tetragonal Ag2PdY3 (space group P4/mmm, tetragonal), substitutional Au on the Pd site, substituted fraction x = 1/4 by r²SCAN+rVV10 → substitutional energy -0.1 eV
ordered Mg0.5Hg0.5S, thin (010)-oriented layer, slab thickness of about 9 Å, surface indexed in the ordered cell by PBEsol+U → conduction band minimum below the vacuum level 4.4 eV
hexagonal AlHf2B6 (space group P6/mmm, hexagonal) by mBEEF (remark: doubtful: it includes the strain energy of another functional's geometry) → formation energy per atom -0.6 eV atom⁻¹
tetragonal Au4MgSr2Si3 (space group P-4m2, tetragonal) by r²SCAN → electronic DOS in a window of about ±0.4 eV centered on the Fermi energy 0.365 states/eV per atom
rhombohedral BiLi2CsBr6 (space group R-3, rhombohedral), substitutional Na on the Li site, substituted fraction x = 1/6 by SOGGA (remark: doubtful: it includes the strain energy of another functional's geometry) → substitutional energy 0.1 eV
rhombohedral yttrium bromide (space group R-3, rhombohedral), ultrathin sheet, 3-layer-thick film by HSE06+D3(BJ) → electron band mass 1.13 m_e
WSi2C3, thin (010)-oriented layer, slab thickness of about 14 Å, surface indexed in the ordered cell by vdW-DF3-opt1 → work function φ 5.4 eV
tetragonal barium zirconate (space group I4/mcm, tetragonal), substitutional Co on the Zr site, substituted fraction x = 1/6 by GGA-PBEsol (remark: doubtful) → substitutional energy 8.7 eV